Calculated properties

normal Si-Si bond with an extra F atom near the interface of SiO$_{2}$ on the (001) face of Si$_{0.75}$Ge$_{0.25}$ strained to Si, 1.5 Å into the Si0.75Ge0.25 from interface 1 | HISS (remark: one site in one model; the passivant doesn't stay bonded at the defect; the defect moves or rebonds away from this site; its depth differs with its charge; not checked against measurements) | E$_{pass}$ (vs. F$_{2}$ molecules, E$_{F}$ at Si$_{0.75}$Ge$_{0.25}$ midgap, exothermic if negative) -3.85 eV | energy of passivation by HF with release of 1/2 H$_{2}$ (exothermic if negative), Fermi level at mid-gap of Si$_{0.75}$Ge$_{0.25}$ -0.81 eV
wurtzite gallium nitride, complex formed by iron substituting for gallium and tin substituting for gallium (FeGa–SnGa), in its lowest form at each charge | HSE06 (remark: not checked against measurements) | relaxation volume ΔV$_{rel}$ of the 0 charge state 9.0 Å³ | formation energy sensitivity to equibiaxial tensile strain in the (001) plane for the defect with charge 0, ∂E$_{form}$/∂ε -191 meV/% | rate of change of the formation energy with uniaxial-stress tensile strain along [100], q = 0, lowest value over orientations -73 meV/% | strain derivative of the defect formation energy for uniaxial stress along [100] (tensile strain positive), charge state 0, maximum over defect orientations -61 meV/%
Ga-Zn-O in the amorphous phase (Ga:Zn at. ratio 1:1), O atom (bonded to 2 Ga and 1 Zn at 1.82 to 1.99 Å), defect-free, quenched sample 8 | LAK on r2SCAN geometries (remark: such values missed their lab check; a learned potential made the glass; the sign means little, as η is near 1) | ¹⁷O C_Q -3.44 MHz
bilayer of MoSSe (S-Mo-Se from the bottom) on MoSSe (Se-Mo-S from the bottom) midway between AbA BcB and AbA CaC stacking, under a vertical pressure of 4 GPa, sites lettered from the bottom, anions in capitals | optB86b-vdW (remark: not checked against measurements; sensitive to the choice of valence shells) | generalised stacking-fault enthalpy measured from the AbA BcB registry 40.51 meV per unit cell | van der Waals gap (distance between facing atomic planes) 2.769 angstrom
Ga-Zn-O in the amorphous phase (Ga:Zn at. ratio 1:5), O atom (bonded to 1 Ga and 3 Zn; 3.65 Å from the defect) at an O vacancy holding one H (charge +1; as H on metal; the missing O was bonded to 1 Ga and 2 Zn; nearest metals Ga at 1.7 Å, Zn at 1.9 Å, Zn at 2.1 Å, Ga at 3.2 Å and Zn at 3.2 Å) | r²SCAN (remark: not checked against measurements; a learned potential made the glass; without the cell's charged background, about 0.2 eV higher per unit of positive charge; with the core hole its sign may differ) | O 1s BE shift (initial state only) vs. mean O BE of the defect-free film 0.34 eV | initial-state oxygen 1s core-electron binding energy minus that of the same atom without the defect 0.01 eV
product complex of the gas-phase reaction CoCp2 + SiF(OSiH3)3 → CoCpF + Si(OSiH3)3(cyclo[CHCHCHCHCH]), doublet; second reactant: a molecular model of a fluoride; surface modeled: silica | PW6B95-D3(BJ)//ωB97X-D3(BJ) (remark: not checked against measurements) | H − H(separated reactants) at 298 K 139.1 kJ mol⁻¹
protonolysis reaction AlH(CH$_{3}$)$_{2}$ + CH$_{3}$CH(CH$_{3}$)OH → Al(CH$_{3}$CH(CH$_{3}$)O)(CH$_{3}$)$_{2}$ + H$_{2}$ in the gas phase | transition-state theory with Eckart tunneling on r2SCAN-D4//ωB97X-D3(BJ) (remark: the same calculation in ωB97M-V missed its lab check on rates; overstated, as the saddle lies below the reactants) | log10 of the high-pressure-limit rate constant (cm³ molecule⁻¹ s⁻¹) at 100 °C -9.4 | log10 of the high-pressure-limit rate constant (cm³ molecule⁻¹ s⁻¹) at 200 °C -9.7 | log10 of the high-pressure-limit rate constant (cm³ molecule⁻¹ s⁻¹) at 300 °C -10.5 | log10 of the high-pressure-limit rate constant (cm³ molecule⁻¹ s⁻¹) at 400 °C -11.1
N vacancy near the pseudomorphic Al$_{0.5}$Ga$_{0.5}$N/GaN(0001) interface, 6.0 Å into the Al0.5Ga0.5N from interface 1, the Ga face, (0001), of GaN against Al0.5Ga0.5N, at a site bonded to 2 Al + 2 Ga | r²SCAN (remark: one site in one model; shallow levels aren't counted) | preferred charge state in the p-type limit (Fermi level at the GaN VBM) 3 e | charge state with the lowest formation energy for E$_{F}$ at the CBM of GaN 1 e
ordered Mg$_{0.5}$Zn$_{0.5}$O (Pmc2$_{1}$), molybdenum substituting for magnesium (MoMg), an ordered alloy, with the pure elements as reservoirs | HSE06 (remark: a hybrid suits this metal reservoir poorly; not checked against measurements) | formation energy E$_{f}$ of the defect with charge 0 for a Fermi level at the top of the valence band 5.94 eV
pristine Ir(111), C atom (bonded to 2 H, N and C; one of 2 alike) of intact adsorbed HNEt2, coverage 0.98 per nm² | PBEsol ΔSCF on r2SCAN+rVV10 geometries (remark: its lab check passed, but had no case like this) | C 1s core-level binding energy (CLBE, Fermi-level reference, aligned to one measured peak) 285.32 eV
aqueous [Au(C$_{3}$H$_{2}$O$_{4}$)$_{2}$]⁻ ion, square planar, singlet, ligand bound by 4 carboxyl O; ligand, in any protonation state: malonate | B3LYP-D4/C-PCM with no outer waters | largest harmonic wavenumber 3176 cm^-1
thermal ALD of Mo on Mo(111) using CpMo(CO)2(NO) followed by H$_{2}$O, doses: 10 Pa for 2 s then 100 Pa for 10 s, with 5 s purges | a mean-field microkinetic model on optB88-vdW//rev-vdW-DF2 (worse than guessing on published processes) (remark: this model missed its lab check; the precursor already loosens a ligand as it lands; the model has no sink for the precursor's carbon, so any that stays limits growth; saturation is unsure, as dense layers rebuild the surface; self-limited growth) | net areal density of Mo atoms added per cycle at 400 °C 6.3 atoms/nm²
AlI$_{3}$* → AlI$_{2}$* + I* on Al-precovered Al/Ir-terminated IrAl(110) (3.9 Al/nm²), 1.02 nm² cell | r2SCAN+rVV10//rev-vdW-DF2 (remark: the same calculation in rev-vdW-DF2 missed its lab check on clean surfaces' barriers; it may split as it lands) | activation energy from the adsorbed reactant 0.06 eV
vitreous Ta$_{3}$N$_{5}$, reaction Ta-N + NH3 → Ta-NH2 + H-N of one molecule with one Ta-N bond, at one 1.97 Å bond picked for a low transition state, with the attacked Ta bonded to 5 N, and the leaving N to 3 Ta at angles of 100° and 135° to the bond, in the product | r2SCAN+rVV10 (remark: a learned potential made the glass; other bonds change too; the attacked bond doesn't fully break) | net atomic charge on the attacked Ta (Bader) 2.63 e | net Bader charge on the departing N -1.51 e | Bader charge of the nitrogen from the molecule -1.33 e | net Bader charge on the transferring H 0.45 e
α-Al2O3 (R-3c), Y on Al's site next to Y on Al's site, in its lowest form at each charge | r²SCAN (remark: the supercell may bias an open shell's anisotropy; not checked against measurements) | biaxial strain coefficient of the formation energy ((001) plane, tensile strain positive) in charge state -1, Fermi energy at the valence-band maximum -969 meV/% | strain derivative of the defect formation energy for uniaxial stress along [100] (tensile strain positive), charge state -1, E$_{F}$ at the VBM, minimum over defect orientations -397 meV/% | upper limit over orientations of the formation energy vs. tensile strain slope, uniaxial stress along [100], charge -1, Fermi energy at the valence band edge -285 meV/%
amorphous-phase Ga$_{2}$O$_{3}$, O atom (bonded to 3 Ga at 1.85 to 2.02 Å), defect-free, quenched sample 8 | LAK on r2SCAN geometries (remark: such values missed their lab check; a learned potential made the glass) | ¹⁷O C_Q 6.13 MHz
Co substituting for Si at the coincidence interface of C54 TiSi2(001) with Ti-terminated TiN(111), one solute atom per 1.38 nm², matched at 7:19 surface cells, rotated by 4.2°, TiN strained by -3.1% and -3.6%, with a the shortest axis and c the longest | r²SCAN (remark: this method missed its lab check; an idealized interface, with no sites tried inside the TiN; may depend strongly on the coverage; the host has moments that may be an artifact; the interface was relaxed in a higher electronic state; the conductor would break within itself first) | Rice-Wang embrittlement energy per solute atom, signed negative for embrittlers and positive for cohesion enhancers, solute ending up on the TiN fracture surface 1.46 eV | change in interfacial work of separation ΔW$_{sep}$ per area, solute on the TiN side after fracture 0.17 J/m²
gallium interstitial near the heterointerface of an amorphous Al$_{2}$O$_{3}$ film on amorphous InGa$_{3}$Zn$_{2}$O$_{8}$, 5.2 Å into the amorphous Al2O3 from interface 2, bonded to 4 O at charge +3, bonded to 1 O at charge +1 | TASK (remark: one site in one model; the same calculation in HSE06 missed its lab check) | E$_{t}$ − E$_{v}$ (+3/+1), a-InGa$_{3}$Zn$_{2}$O$_{8}$ 2.65 eV
the reaction Al(CH3)2Cl* → Al(CH3)2* + Cl* on Al/Co-terminated CoAl(110) precovered with 14.3 Al per nm², 0.91 nm² cell | harmonic transition-state theory on optB88-vdW//rev-vdW-DF2 (remark: the same calculation in rev-vdW-DF2 missed its lab check on clean surfaces' barriers; an adsorbed state may be short-lived; further bonds break past the saddle) | log10 k$_{b}$ (s⁻¹ per site, unit coverages) at 300 °C 11.0
bare Ta(110), C atom (in C3H9Si; bonded to 3 H and Si, and to Ta of the surface; one of 2 alike) of reacted SiMe3Cl (split into C3H9Si (on Ta) and Cl (on Ta)), coverage 0.81 per nm² | r2SCAN on r2SCAN+rVV10 geometries (remark: other products may be lower) | net Bader charge of the carbon atom in the ground state -0.72 e | QTAIM charge of C in the presence of the core hole, including the hole's charge -1.41 e | Bader electron gain ΔN of the adsorbate in response to core ionization (overestimates the transferred charge) 0.59
the reaction Co(iPr-amd)2* → Co(CH3CH(CH2)NC(CH3)NCH(CH3)CH3)(iPr-amd)* + H* on Co/Si-terminated CoSi(100) precovered with 2.6 CH3 per nm², 1.56 nm² cell, iPr-amd: N,N'-diisopropylacetamidinate | harmonic transition-state theory on r2SCAN+rVV10//rev-vdW-DF2 (remark: the same calculation in rev-vdW-DF2 missed its lab check on clean surfaces' barriers; a bond is so stretched that an adsorbate may be little more than its pieces; the energy of spin polarization is rev-vdW-DF2's; the slab's lower magnetic state isn't used; may be too fast, as any rise to the separated fragments isn't counted; may be bound too weakly, as this method favours another spin) | log10(k$_{f}$/s⁻¹) at 200 °C 4.3 | log10(k$_{f}$/s⁻¹) at 300 °C 5.9 | log10(k$_{f}$/s⁻¹) at 400 °C 7.0
wurtzite aluminum nitride, complex formed by yttrium substituting for aluminum and a nitrogen vacancy (YAl–VN), charge +3 | r²SCAN | average Bader charge of 3 N atoms 2.6 Å from the defect center -2.23 e | average Bader charge of 2 Al atoms 2.8 Å from the defect center 2.30 e | net Bader charge of one nitrogen atom located 2.8 Å from the centre of the defect -2.39 e | net Bader charge of one aluminum atom located 3.0 Å from the centre of the defect 2.37 e | average Bader charge of 4 N atoms 3.2 Å from the defect center -2.39 e | average Bader charge of 2 Al atoms 3.3 Å from the defect center 2.40 e
niobium monocarbide (NbC) (Fm-3m), (111)-oriented surface, 15.5 Å slab, with a stepped cut in a cell of 6.34 × 6.34 Å at 60°, on one of the slab's two faces, for the outermost C atom | r²SCAN (remark: r2SCAN probably overstates the clean faces' magnetism; may depend on the slab's thickness) | net Bader charge, the lower of its 2 different values -1.42 e | net Bader charge, the higher of its 2 different values -1.01 e | minimum C-C distance 1.318 angstrom
Al1 Sc1 (Pm-3m), cobalt diffusing by the vacancy mechanism, on Sc's site, paired with a vacancy of Sc | RPBE on r2SCAN geometries (remark: the same calculation in r2SCAN missed its lab check; the whole cell distorts, so it may depend on the cell's size; may not be converged with the cell's size) | E$_{a}$ for diffusion at constant c$_{v}$ 1.18 eV
surface reaction SiHF_ads → SiH_ads + F_ads on NiSi(010) terminated by both Ni and Si atoms (axis convention b < a < c) | rev-vdW-DF2 (remark: this method missed its lab check; the barrier may be far too high, as the top wasn't joined to the reactant; no saddle, as the path falls straight to the products) | maximum energy along the proposed reaction path, relative to the adsorbed reactant 0.42 eV
an O vacancy near the interface of amorphous Al2O3 on amorphous SiO2, 2.1 Å into the amorphous Al2O3 from interface 1, total charge +2, reaction: H in the O vacancy + H on a nearby anion → the vacancy + H2 | HSE06 (remark: one path at one site in one model; an end point may not be fully relaxed; may include a change elsewhere in the stack; the path dips below its start; the reactants have a lower arrangement; not checked against measurements) | barrier for the forward reaction 0.98 eV | energy change of the reaction (products minus reactants) -0.06 eV
CH2CH2I adsorbed on Rh(111) precovered with 3.0 CH2CHCH2 per nm², 1.01 nm² cell | rev-vdW-DF2 (remark: the layer rearranges into a higher form than its reference, and a lower one may exist; an adsorbed state may be short-lived) | shortest interfacial C–Rh bond, adsorbate C to surface Rh 2.13 angstrom | shortest interfacial I–Rh bond, adsorbate I to surface Rh 2.65 angstrom | d$_{max}$(C-H) within the adsorbate 1.11 angstrom | C–C bond length in the adsorbate 1.47 angstrom | d(C–I) in the adsorbate 2.34 angstrom
In-Zn-O in the amorphous phase (In:Zn at. ratio 1:3), O atom (bonded to 1 In and 3 Zn at 1.87 to 2.23 Å), defect-free, quenched sample 7 | r2SCAN with semicore states (remark: such values missed their lab check; a learned potential made the glass; the sign means little, as η is near 1) | ¹⁷O C_Q -2.70 MHz
Ru(0001) + 1/4 ML O (hcp hollows, 2×2), band of the antisymmetric C-H stretch of CH3 bonded to Pt (4 modes per cell) at the reacting site after the step Pt(MeCp)Me3 → Pt(MeCp)Me2* + Me*, 1.0 nm² cell | r2SCAN+rVV10 (remark: such values missed their lab check in r2SCAN+rVV10; the product may have lower forms) | harmonic frequency ω of the band's lowest-frequency mode 3084 cm^-1 | ω$_{harm}$ (highest mode of the band) 3125 cm^-1
C (Fd-3m), Mg on C's site next to a vacancy of C, charge +1, spin 3/2, about C2h symmetry, nucleus: C with 4 C at 1.53 to 1.56 Å, 4.46 Å from the atom with the most spin, mean of 4 alike | PBEsol on HSE06 geometries (remark: a state with opposed spins is lower; the ground state is unsure; not a gapped ground state in this method) | ¹³C Fermi contact term a 4.40 MHz | dipolar ¹³C hyperfine coupling constant T (A∥ = a$_{iso}$ + 2T) 0.85 MHz | Voronoi atomic spin population ρ 0.019 electrons
bare TiN(111), ending in Ti, etch step HBr(g) → Br (on 3 Ti) + H (on 3 Ti) (HBr breaking its H-Br bond), 0.93 nm² cell | rev-vdW-DF2//r2SCAN+rVV10 (remark: not checked against measurements; its electronic state is in doubt; r2SCAN+rVV10's magnetism here may be an artefact) | reaction energy referenced to the separated reactants -3.93 eV
zirconium nitride (ZrN) (Fm-3m), freestanding 2.98-nm-thick (100)-oriented thin film, 13 atomic layers | r²SCAN | N(E$_{F}$) 0.315 states/(eV atom)